Calculated properties

1. Hf(NMe2)4 adsorbed on bare θ-TaN(0001), ending in Ta, molecularly adsorbed at 1.12 per nm²: r²SCAN+rVV10 (remark: the surface is metastable, as it has a lower form; at best metastable, as a reacted form is lower in r2SCAN+rVV10) shortest N_ads–Ta_surf bond distance 2.34 Å, maximum adsorption-induced Hf–N bond length change 0.131 Å, maximum adsorption-induced C–N bond length change 0.022 Å, maximum adsorption-induced C–H bond length change 0.019 Å
2. NH3 on unpassivated TaC(100), molecularly adsorbed at 0.78 per nm²: RPBE shortest N_ads–Ta_surf bond distance 2.40 Å